First-principles data

Within r2SCAN+rVV10, Sn2TeAt2 (R-3m) (at 300 K) is found to have a median vg of heat-carrying phonons along the κ_max direction of 0.98 km s⁻¹ and a τ_median of heat carriers along the axis of largest κ of 13 ps.
MnSc2SnO6 (R3, rhombohedral) (calculated at 600 K) was studied in r2SCAN+U, where its lattice contribution to the thermal conductivity equals 4.4 W/m-K, its κ_lat without phonon-isotope scattering equals 4.4 W/m-K, its κ_lat (grain size 100 nm) equals 3.2 W/m-K, its lattice component of thermal diffusivity equals 1.4 mm²/s, its volumetric specific heat at constant volume equals 3.25 MJ/(m³ K) and its Cv-weighted anharmonic phonon linewidth as % of frequency equals 3.8.
K2MgMo2O8·2H2O (P-1, triclinic) was studied in r2SCAN, where its F_vib(50 K) equals 118 meV atom⁻¹, its F_vib(100 K) equals 116 meV atom⁻¹, its F_vib(200 K) equals 106 meV atom⁻¹, its F_vib(298 K) equals 89 meV atom⁻¹, its F_vib(600 K) equals 6 meV atom⁻¹ and its F_vib(1000 K) equals -153 meV atom⁻¹.
Within r2SCAN, FeCo (Fd-3m, cubic) (calculated at 300 K) is found to have a wavenumber below which vibrational modes carry 50% of the heat current of 184 1/cm and a wavenumber below which vibrational modes carry 90% of the heat current of 241 1/cm.
FeV2O4 (I41/a) was studied in r2SCAN+U, where its F_vib(50 K) equals 68 meV atom⁻¹, its F_vib(100 K) equals 67 meV atom⁻¹, its F_vib(200 K) equals 59 meV atom⁻¹, its F_vib(298 K) equals 45 meV atom⁻¹, its F_vib(600 K) equals -35 meV atom⁻¹ and its F_vib(1000 K) equals -197 meV atom⁻¹.
RbZrS2F (P2_1/m, monoclinic) (calculated at 300 K) was studied in r2SCAN+rVV10, where its median mean free path Λ of thermal energy carriers equals 7.3 nm, its thermal-conductivity-weighted median phonon group velocity equals 2.1 km s⁻¹ and its median heat-carrier lifetime equals 3.8 ps.
Within r2SCAN, NiCoCr4S8 (F-43m, cubic) is found to have an average phonon frequency of 249 1/cm, a Debye temperature from the first moment of the phonon density of states of 478 K, a largest phonon DOS gap of 8 1/cm, a vibrational zero-point energy of 46.3 meV atom⁻¹ and a cv at 298 K of 0.527 J g⁻¹ K⁻¹.
Within r2SCAN+rVV10, Rb4CaBr6 (R-3c, rhombohedral) (calculated at 300 K) is found to have a median mean free path Λ of thermal energy carriers of 6.6 nm, a thermal-conductivity-weighted median phonon group velocity of 1.4 km s⁻¹ and a median heat-carrier lifetime of 3.9 ps.